Simulation summary

According to PBEsol on r2SCAN+rVV10 geometries, an unsupported (-111) nanosheet comprising 6 cationic layers of m-HfO2 (P21/c) ((2×1) surface supercell, unpassivated, 2 La_Hf + 1 V_O per 87 Å², dopants in the top cation layer) (remark: not checked against measurements) has a ΔE_sol(La) (hex. La2O3 in, monoclinic HfO2 out) of -0.712 eV per La and a change in E_vac(dopant side) − E_vac(far side) due to doping of -0.82 eV.